{"formula": "low-density non-crystalline InGaZnO4 (mass density 4.75 g/cm³)", "case": "O atom (neighbours Ga at 1.82 Å (which has 3 O), Ga at 1.89 Å (4 O), In at 2.22 Å (5 O); 2.98 Å from the defect) at an O vacancy (charge +2; the missing O was bonded to 1 Ga and 2 Zn; nearest metals Ga at 2.5 Å, Zn at 2.8 Å, Zn at 2.9 Å, In at 3.0 Å and Ga at 3.7 Å)", "xc": "LAK ΔSCF on r2SCAN geometries", "remark": "not checked against measurements; a learned potential made the glass; without the cell's charged background, about 0.2 eV higher per unit of positive charge", "O 1s chemical shift in binding energy, referenced to the average of all O sites in the defect-free film [eV]": 1.04}
{"formula": "gas-phase dissociative ionization e⁻ + SiEt(NMe2) → SiEt + NMe2⁺ + 2 e⁻", "xc": "r2SCAN-D4//ωB97X-D3(BJ)", "remark": "not checked against measurements; a ground state's spin is unsure; the ion is taken intact, though it has a lower isomer", "E_th (thermochemical, 0 K) [eV]": 12.37}
{"formula": "otherwise clean 2×1-reconstructed Si(001) under an in-plane strain of −1.5%", "case": "reaction H* + H* → H2(g) (recombinative desorption) at neighbouring atoms of two dimers in one row (Si-H and Si-H), 2.29 nm² surface cell", "xc": "HSE06-D3(BJ)//r2SCAN+rVV10", "remark": "not checked against measurements; a state with two lone dangling bonds may have a lower, spin-polarized form", "ΔE to the non-interacting products (reaction energy) [eV]": 1.79, "reaction energy to the adsorbed products, before desorption [eV]": 1.69, "energy required to desorb the gaseous product [eV]": 0.11}
{"formula": "β-Si3N4", "sg": "P63/m", "case": "interstitial Ag, charge +1, atom: N with 3 Si at 1.76 to 1.77 Å and 1 Ag at 2.39 Å, 2.4 Å from the defect", "xc": "PBEsol ΔSCF on r2SCAN geometries", "remark": "such values missed their lab check", "N 1s BE shift referenced to the same crystallographic site in the pristine host [eV]": 0.80, "N 1s core-level binding energy shift relative to the average over N sites in the perfect crystal [eV]": 0.89}
{"formula": "bare Mo(110)", "case": "Cl atom (bonded to Al, and to Mo of the surface) of intact adsorbed AlMe2Cl, coverage 0.89 per nm²", "xc": "RPBE ΔSCF on r2SCAN+rVV10 geometries", "remark": "its lab check passed, but had no case like this; at best metastable, as a reacted form is lower", "Fermi-referenced Cl 2p3/2 XPS binding energy calibrated to a single measured peak [eV]": 199.02}
{"formula": "gaseous MoH2Cl2⁺", "case": "quartet, rearranged, cation of: dichlorodihydridomolybdenum", "xc": "ωB97X-D3(BJ)", "remark": "a ground state's spin is unsure", "ZPE [eV]": 0.459, "lowest harmonic vibrational frequency [cm^-1]": 80, "highest normal-mode frequency (harmonic) [cm^-1]": 3830}
{"formula": "Si–Ge bond cleavage in SiH2F-GeH3 (a cluster model of SiGe) by HF2⁻ in aqueous solution", "case": "3 added explicit waters, c(etchant) = 1 mol/L, along the associative path", "xc": "DLPNO-CCSD(T)/CBS//B3LYP-D4 plus ωB97M-V/SMD solvation", "remark": "this method missed its lab check; in ωB97M-V/SMD it lies below a neighboring minimum, so is no barrier from that side", "free energy of TS4 (2 hydrogen transfers) relative to the isolated reactants at 25 °C [kJ/mol]": 29.0}
{"formula": "a-SiO2 (4.1 OH/nm²)", "case": "reaction O-H* + SiMe3(NEt2) → O-SiMe3* + HNEt2 (SiMe3(NEt2) = (diethylamino)trimethylsilane), 1.45 nm² supercell", "xc": "HSE06-D3(BJ)//r2SCAN+rVV10", "remark": "not checked against measurements; one patch of a glass that a learned potential made; the reference surface relaxed to a lower form; the slab has a lower form", "ΔE_rxn (separated reactants → adsorbed products) [eV]": -1.67, "reaction energy from the separated reactants to the separated products [eV]": -1.04, "energy of desorption of the volatile product [eV]": 0.64}
{"formula": "one added water molecule (whole or as two hydroxyls) in amorphous Ga-Zn oxide (Ga:Zn = 1:5)", "case": "at a site beside a void where it rests at charge 0 as two hydroxyls, with O bonded to Zn at 1.95 Å, Zn at 1.96 Å, and O bonded to Zn at 2.02 Å, Ga at 2.05 Å, Zn at 2.06 Å, Fermi level at the conduction band minimum, against water vapour", "xc": "DD-PBE0", "remark": "a learned potential made the glass; not checked against measurements, and a related check on crystals missed; without dispersion; one site in one model", "E^f (q = 0) [eV]": -1.36}
{"formula": "cubic palladium diantimonide (PdSb2)", "sg": "Pa-3, no. 205", "case": "r2SCAN-optimized geometry", "xc": "DFT (r2SCAN)", "v_F (Fermi-surface average) [×10⁵ m/s]": 5.32}
{"formula": "CH3CHC* → CH2CHC* + H* on Ru(0001)", "xc": "harmonic transition-state theory on RPBE//rev-vdW-DF2", "decadic logarithm of the forward rate coefficient in s⁻¹ at 200 °C": 4.7, "decadic logarithm of the forward rate coefficient in s⁻¹ at 300 °C": 6.1, "decadic logarithm of the forward rate coefficient in s⁻¹ at 400 °C": 7.1, "log10 k_b (s⁻¹ per site, unit coverages) at 300 °C": 6.6}
{"formula": "gas-phase reaction WCl6 → WCl5 + Cl", "xc": "a collision-limit estimate on r2SCAN-D4//PBE0-D3(BJ) with Lindemann falloff", "remark": "not checked against measurements; spin-orbit coupling is treated only roughly", "log10 of the upper limit to the rate constant in s⁻¹ at 300 °C in 100 Pa of N2": -4.0}
{"formula": "reaction RuCl₄* + H* → RuCl₃* + HCl* on Ru/Si-terminated CsCl-type RuSi(110)", "xc": "harmonic transition-state theory on RPBE//rev-vdW-DF2", "remark": "only an estimate, as no saddle converged", "log10 of the forward rate coefficient in s⁻¹ per surface site at 200 °C, for unit coverages of the reactants": 5.6, "log10 of the forward rate coefficient in s⁻¹ per surface site at 300 °C, for unit coverages of the reactants": 7.1, "log10 of the forward rate coefficient in s⁻¹ per surface site at 400 °C, for unit coverages of the reactants": 8.1, "log10 k_b (s⁻¹ per site, unit coverages) at 300 °C": 8.8}
{"formula": "amorphous mixed oxide of indium, gallium and zinc in the atomic proportions 2:1:1", "case": "O atom (bonded to 1 In and 3 Zn; 3.11 Å from the defect) at interstitial H (charge +1; as a hydroxyl; nearest metals Ga at 2.5 Å, Zn at 2.6 Å, In at 2.7 Å, Zn at 2.8 Å and In at 3.0 Å)", "xc": "LAK on r2SCAN geometries", "remark": "such values missed their lab check; a learned potential made the glass; includes a lasting rearrangement of the glass", "NQCC C_Q for ¹⁷O [MHz]": -1.92}
{"formula": "GeO2 (amorphous)", "case": "reaction Ge-O + H2 → Ge-H + H-O of one molecule with one Ge-O bond, attack at the Ge of one GeO4 unit, 1.76 Å bond taken as typical, leaving O shared by 2 Ge with a bridging angle of 126°", "xc": "rev-vdW-DF2 on r2SCAN+rVV10 geometries", "remark": "barely checked against measurements; a learned potential made the glass; probably about 0.2 eV too low, to judge by coupled cluster on molecules; reducing the cations instead may be far more favourable", "transition state energy E_TS (referenced to the free gas and pristine glass) [eV]": 2.01, "E_a (from the molecule's lowest state next to the bond) [eV]": 2.07}
{"formula": "a-Al2O3 on a-In3GaZn2O8", "case": "Al atom (bonded to 5 O at 1.82 to 2.06 Å; 2.3 Å from the defect's centre; 5.5 Å into the amorphous Al2O3 from the interface) at an O vacancy (charge +2; 4.2 Å into the amorphous Al2O3 from the interface) in a stack", "xc": "r2SCAN ΔSCF on HSE06 geometries", "remark": "atoms' shifts narrowly missed their lab check; one small model of the interface; includes a wider rearrangement of the stack; the frozen core made Al's shifts 12% off in test molecules", "Al 2p XPS peak shift toward higher binding energy from the average position inside the amorphous Al2O3 before the defect is introduced [eV]": 0.93}
{"formula": "gas-phase dissociative electron attachment e⁻ + MgCl(NMe2) → Mg(NMe2) + Cl⁻", "xc": "B2GP-PLYP-D3(BJ)//ωB97X-D3(BJ)", "remark": "not checked against measurements", "E_th (thermochemical, 0 K) [eV]": 1.25}
{"formula": "polar orthorhombic (Pca21) Hf0.5Zr0.5O2 with Ce on 6.25% of the cation sites", "case": "(001) film at +1% biaxial strain, one quasi-random Hf15Zr15Ce2O64 cell", "xc": "r2SCAN+rVV10", "V per cation [Å^3]": 34.46, "avg. polar displacement of anions vs. ideal fluorite lattice sites [Å]": 0.270, "half the trace of the in-plane stress tensor (tensile positive) [GPa]": 4.4}
{"formula": "silicon dangling bond with two silicon back bonds and one oxygen back bond near the interface of aluminum-doped HfO2 on SiO2/Si(001)", "case": "bottom interface Si(001)/SiO2, no. 4, 0.5 Å on the Si side", "xc": "DFT (r2SCAN)", "remark": "one site in one model; the same calculation in HSE06 failed its lab check", "Fermi energy relative to the Si VBM at which charge states +1 and 0 are equally stable [eV]": 0.00}
{"formula": "cleavage of the Ge-H bond in GeH(GeH3)2-H (Ge cluster model) by aqueous OH⁻", "case": "adduct-free direct pathway, 1 M etchant, 3 added explicit waters", "xc": "ωB97M-V/SMD//B3LYP-D4", "remark": "this method missed its lab check; no saddle was found, so a constrained structure stands in for it", "electronic energy of the first transition state relative to the separated reactants (Ge-O forms and Ge-H breaks) [kJ/mol]": 76.3}
{"formula": "polar Pca2₁ phase of ZrO2 with 6.25 cat.% Gd and compensating vacancies on 1.56% of O sites", "case": "(001) film, 0% biaxial strain, one Zr30Gd2O63 SQS", "xc": "DFT (LDA)", "remark": "not checked against measurements", "cell parameter a [Å]": 5.216, "lattice constant b [Å]": 5.043, "lattice parameter c [Å]": 5.074}
{"formula": "monoclinic HfO2", "sg": "P21/c", "case": "Ru on Hf's site, net spin 2 μB at charge 0 and 1 μB at charge -1", "xc": "DFT (r2SCAN)", "remark": "such barriers missed their lab check, and real ones can be far lower", "classical electron-capture energy barrier from the crossing of the configuration-coordinate curves, initial charge 0 [eV]": 0.83, "Marcus-theory energy barrier to electron capture, initial charge 0 [eV]": 0.82}
{"formula": "pristine Cu(111)", "case": "reaction HfCp(NMe2)3 → Hf(C5H5)(NMe2)2* + NMe2* (HfCp(NMe2)3 = (cyclopentadienyl)tris(dimethylamido)hafnium) at a full inhibitor layer of benzotriazole (bound by benzotriazole → C6H4N3* + ½ H2; 4.7 per nm²), lateral cell area 1.48 nm², under 10 Pa of gas", "xc": "transition-state theory on r2SCAN+rVV10", "remark": "not checked against measurements; a surface atom is drawn up, over an unknown barrier; from a constrained structure, not a true saddle; with estimated vibrations", "Arrhenius activation energy E_a with the adsorbed state as initial state, T = 250 °C [eV]": 3.72, "log10(ν / s⁻¹) of the reaction out of the adsorbed state at 250 °C": 9.8, "log k (base 10, k in s⁻¹) for the surface reaction from the adsorbed state at 250 °C": -26.0, "log10 of the reaction probability per impingement at T = 250 °C": -40.0}
{"formula": "NEt3 adsorbed on bare TiN(100)", "case": "coverage 0.86 per nm², intact", "xc": "r2SCAN+rVV10", "surface deformation energy [eV]": 0.09, "adsorbate preparation energy [eV]": 0.22, "interaction energy of the strained adsorbate and surface in the distortion/interaction analysis [eV]": -1.47, "nonlocal dispersion component of E_ads [eV]": -0.63}